cubic BAs [F-43m], pair made of a substitutional C impurity at the As site and a substitutional C impurity at the As site, charge 0, Cs symmetry, local vibrational mode: the 11th highest of 12 found about its light atoms, in a phonon gap | r2SCAN meta-GGA (remark: its lab check passed, but had no case like this; the structure may be metastable in r2SCAN; a nearby empty level may soften the modes too much; further local modes may be missing) | ω_harm: 403 1/cm | harmonic vibrational frequency with carbon-13 substituted for both of the defect's carbon-12 atoms: 397 1/cm
C [Fd-3m], pair made of S at a substitutional site and H at an interstitial site, q = 0, point group Cs | PBEsol at r2SCAN's lattice | bond length r(H–S) in the defect centre: 1.297 Å
amorphous InGaZnO_x (In/Ga/Zn molar ratio 3/1/1), O atom (neighbours Zn at 1.96 Å (which has 4 O), Zn at 1.96 Å (4 O), Zn at 1.98 Å (4 O), In at 2.14 Å (6 O); 2.92 Å from the defect) at an O vacancy holding one H (charge -1; as H on metal; the missing O was bonded to 2 In and 2 Zn; nearest metals Zn at 1.7 Å, Zn at 1.9 Å, In at 2.4 Å, Zn at 2.5 Å and Ga at 3.2 Å) | HSE06 ΔSCF on r2SCAN geometries (remark: not checked against measurements; a learned potential made the glass; it may ionize in a larger cell; metals trap two of the electrons, and in HSE06 such forms are almost never as stable as charge +1; includes a lasting rearrangement of the glass; without the cell's charged background, about 0.2 eV higher per unit of positive charge) | ΔBE(O 1s) relative to the O mean in the defect-free film: 0.39 eV
a shorted capacitor of tetragonal (P4mm) BaTiO3 (001) between O-ended RuO2(110) electrodes, 11 cation planes thick, ending in TiO2, rutile RuO2 strained to fit the film, abrupt single-domain model, polarity named as it started | r2SCAN+rVV10 (remark: not checked against measurements) | mean bulk cation–anion polar displacement along the out-of-plane direction: 0.14 Å
zircon (ZrSiO4), substitutional Pd impurity at the Zr site | DD-RSH-CAM | ZPL of the conduction-band-to-defect transition (initial charge state -1): 4.86 eV | reorganization energy for electron capture by the q = -1 defect: 1.47 eV | average phonon energy ⟨ħω⟩ for electron trapping at a defect of charge -1: 84 meV | lower bound on the HR factor for electron capture at charge -1: 17.6 | classical nonradiative multiphonon (NMP) barrier for electron capture in charge state -1: 1.95 eV | vertical emission energy for radiative electron capture by the -1 state: 3.39 eV
monoclinic ZrO2, pair made of a substitutional Cl impurity at the O site and a substitutional Sc impurity at the Zr site, charge +1, spin 1/2, on the O site with 3 Zr at a mean 2.09 Å, about C1 symmetry, nucleus: Zr with 7 O at 2.04 to 2.27 Å, 2.18 Å from the atom with the most spin | HSE06 hybrid DFT (remark: this charge is never the stable one; the isotropic part lacks core polarization) | ⁹¹Zr anisotropic hyperfine coupling constant b (A∥ = a + 2b): 0.56 MHz
wurtzite AlN, pair made of a substitutional Hf impurity at the Al site and a substitutional Si impurity at the Al site, charge +1, spin 1/2, about C1 symmetry, nucleus: Al with 4 N at 1.86 to 1.89 Å, 3.18 Å from the atom with the most spin | HSE06 hybrid DFT (remark: sensitive to the k-mesh) | ²⁷Al quadrupolar coupling constant: -2.03 MHz | η_Q: 0.89 | spin density integrated over the atom's Voronoi cell: 0.015 electrons | net s-electron spin within the atom's projector augmented-wave sphere: 0.004 electrons | p-projected spin magnetization within the atom's PAW sphere: 0.005 electrons | N_d↑ − N_d↓ in the atom's PAW sphere: 0.001 electrons
reaction of adsorbed HCl with adsorbed O to give adsorbed OH and adsorbed Cl on the (0001) surface of Ti5Si3 terminated by both Si and Ti | harmonic transition-state theory on RPBE//rev-vdW-DF2 (remark: the program warned about an electronic state) | log10(k_rev/s⁻¹) at 300 °C, per site at unit coverages: 2.5
hydroxylated wurtzite ZnO(0001), with 5.6 bridging OH per nm², Sn atom (in C3H10NOSn; bonded to O, C and N, and to 2 O of the surface) of the adsorbed product of the step O-SnMe(NMe2)2* + H2O → O-SnMe(NMe2)(OH)* + HNMe2 (earlier: SnMe(NMe2)3 binds at O-H and loses NMe2 as HNMe2), coverage 0.92 per nm² | r2SCAN+rVV10 (remark: the slab has an unscreened polarization field; the product may have lower forms) | Sn–O bond length: 2.12 Å | Sn–C bond length: 2.14 Å | Sn–N bond length: 2.19 Å | min. Sn-O bond length (to surface): 1.96 Å | longest Sn–O bond length to the surface: 2.13 Å | height h above the top non-H atom of the adsorbate-free slab: 1.3 Å
zinc-blende ZnS [F-43m], Al on Zn's site next to a vacancy of S, in its lowest form at each charge | HSE06 hybrid DFT (remark: the pair may not be bound; not checked against measurements) | lowest diagonal component of the elastic dipole tensor in its principal axes, for charge state +3 and a Fermi level at the valence band edge (positive if it swells the crystal): 13.2 eV | intermediate principal double-force moment of the defect (elastic dipole, positive = expansive), charge +3, Fermi level at the top of the valence band: 13.2 eV | elastic dipole tensor, max. principal value (q = +3, E_F at VBM, > 0 for expansion): 15.0 eV
trisilylamine adsorbed on Si(111), with one Cl on each top Si atom, associative (non-dissociative) adsorption at 0.87 nm⁻² | RPBE-D3//r2SCAN+rVV10 (remark: not checked against measurements) | adsorbate binding energy E_b (more negative = stronger binding): -0.35 eV
amorphous In-Zn oxide (In:Zn = 1:3), O atom (neighbours Zn at 1.81 Å (which has 3 O), Zn at 1.88 Å (4 O), Zn at 2.06 Å (4 O), Zn at 2.07 Å (4 O); 2.76 Å from the defect) at an O vacancy (charge +2; the missing O was bonded to 1 In and 3 Zn; nearest metals Zn at 2.4 Å, In at 2.4 Å, Zn at 2.5 Å, Zn at 2.7 Å and Zn at 2.9 Å) | HSE06 ΔSCF on r2SCAN geometries (remark: not checked against measurements; a learned potential made the glass; without the cell's charged background, about 0.2 eV higher per unit of positive charge) | ΔBE(O 1s) relative to the O mean in the defect-free film: 0.71 eV